Simulation summary

compound; symmetry; theory; rigidity modulus [GPa]; Young's modulus [GPa]; ν; crystallographic density Dx [g/cm3]; bulk modulus of elasticity [GPa]; universal anisotropy; experiment
G-phase Ge₇Mg₆Ni₁₆; -; r2SCAN; 65.6; 172; 0.31; 7.08; 150; 0.15; -
cubic titanium(IV) carbide; -; r2SCAN; 193; 466; 0.21; 4.91; 264; 0.00; shear modulus 186 GPa (face centered cubic), Young's modulus 430 GPa (rocksalt), Poisson's ratio 0.19 (face centered cubic), density 4.9 g/cm³ (whisker), bulk modulus 242.2 GPa (NaCl structure, from elastic constants)
BiMg₂Sn; P4/mmm, no. 123; r2SCAN+rVV10; 8.4; 23.8; 0.42; 6.31; 50.2; 4.9; -
AgAu₂Ca₃; P4/mmm, no. 123; r2SCAN; 19.3; 51.3; 0.33; 7.19; 49.7; 0.07; -
CaGa₆Pt; P4/mmm, no. 123; r2SCAN; 27.3; 73.6; 0.35; 7.22; 80.0; 0.29; -
HfPd7; I4/mmm; r2SCAN; 69.8; 186; 0.33; 12.4; 184; 0.81; -
Al2Hf5N3; R-3m; r2SCAN; 131; 316; 0.21; 11.1; 181; 0.07; -
Al₂Au₅; C2/c, no. 15; r2SCAN; 26.4; 74.0; 0.40; 14.3; 124; 1.4; Al2Au5 (orthorhombic): density 14.9 g/cm³
CaPd₈Sr₃; R3m, no. 160; r2SCAN; 35.5; 94.6; 0.33; 8.04; 93.9; 0.33; -
NaInCr2O8·2H2O; C2/m; r2SCAN; 20.9; 54.2; 0.30; 3.30; 39.8; 1.6; -
Pb₄Pt; P4/nbm, no. 125; r2SCAN; 14.4; 39.6; 0.38; 12.3; 52.4; 0.53; -
TlSe-type InGaSe2; I4/mcm; r2SCAN+rVV10; 25.5; 62.3; 0.22; 5.67; 37.1; 0.27; -
MnNi₉Ta₂; P4/mmm, no. 123; r2SCAN; 104; 270; 0.29; 11.1; 219; 0.44; -
C₂CoSc; Amm2, no. 38; r2SCAN; 104; 264; 0.27; 5.10; 175; 0.76; -
Nb3VC2As2; P3m1; r2SCAN; 129; 322; 0.25; 7.61; 213; 0.33; -
NbRh₈; I4/mmm, no. 139; r2SCAN; 150; 380; 0.27; 12; 272; 0.39; -